Computed values

crystal & space group & system & functional & remark & result \\
\hline
MgAg6Al & P4/mmm & neutral Al vacancy, 32-atom cell, from the pure elements & MS1 & doubtful: it includes the strain energy of another functional's geometry & energy of formation 1.43 eV \\
tetragonal Tl$_5$Te$_2$Br & No. 140 & Cl at the Br position, site fraction 1/4 & HSE06 hybrid DFT & doubtful: it includes the strain energy of another functional's geometry & ΔE$_{sub}$ -0.06 eV \\